{"formula": "CdCN2", "sg": "R-3m", "xc": "mBJ", "calculated E_gap [eV]": 3.94}
{"formula": "Al5P3Sb2", "sg": "R3m", "xc": "DFT-PBEsol", "remark": "doubtful: the gap is so narrow that the bands may be crossed or inverted", "calculated E_gap [eV]": 0.10}
{"formula": "V2MoCu intermetallic", "sg": "P4/mmm, tetragonal", "xc": "r2SCAN+SOC", "calculated E_gap [eV]": 0.00}
{"formula": "BaSr3Br4I4", "sg": "I4mm, tetragonal", "xc": "DFT-HSE06", "calculated E_gap [eV]": 4.75}
{"formula": "zirconium vanadium carbide ZrV5C6", "sg": "P4/mmm, tetragonal", "xc": "HSE12", "calculated E_gap [eV]": 0.00}
{"formula": "Ir2SnPb3", "sg": "Pn-3m", "xc": "DFT-HSE06", "calculated E_gap [eV]": 0.00}
{"formula": "Ga2S2Te", "sg": "I41md", "xc": "DFT-HSE06", "calculated E_gap [eV]": 3.04}
{"formula": "Ba2MgCdAu4Zn4", "sg": "C2/m, monoclinic", "xc": "HISS", "calculated E_gap [eV]": 0.00}
{"formula": "CdSn4SeTe4", "sg": "I4mm, tetragonal", "xc": "HISS", "calculated E_gap [eV]": 0.00}
{"formula": "Ga3AlPAs3", "sg": "Pmm2", "case": "+3% biaxial strain in the (001) plane, other dimensions held", "xc": "DD-r2SCANH", "calculated E_gap [eV]": 1.45}
{"formula": "D019 WCo3", "sg": "P63/mmc, hexagonal", "case": "uniaxially strained by -1% along [0001]", "xc": "DFT-HSE06", "calculated E_gap [eV]": 0.00}
{"formula": "coesite (SiO2)", "expt.": "SiO2 (quartz, P3121): band gap = 9.0 eV (approximate)", "xc": "DFT-HSE06", "calculated E_gap [eV]": 7.64}